## F/Si(100)-(2×1) (two F per dimer, one on each atom), one impact of a neutral 25 eV Ne atom, incident along the normal, aimed at a point 0.1 Å from the highest Si atom, on a line that passes 0.59 Å from F 1.5 Å above the top and 0.10 Å from Si at the top, slab at 0 K
r²SCAN molecular dynamics results
remark: not checked against measurements; one trajectory, not a mean
outgoing kinetic energy of the scattered neon projectile: 1.20 eV
energy ratio E1/E0 of the scattered Ne projectile: 4.8 %
polar emission angle of reflected neon, measured from the target normal: 30 deg
total scattering angle of reflected Ne with respect to the incident beam direction: 150 deg